Calculated properties

| Compound | Symmetry | Case | Method | Nearest-neighbor Sc-As distance (charge state 0) [Å] | Displacement of Sc from the lattice site in charge state 0 [Å] |
|---|---|---|---|---|---|
| ordered AlSb0.75As0.25 | P-43m | scandium-for-aluminum substitution, chemically ordered alloy | r²SCAN+rVV10 | 2.63 | 0.15 |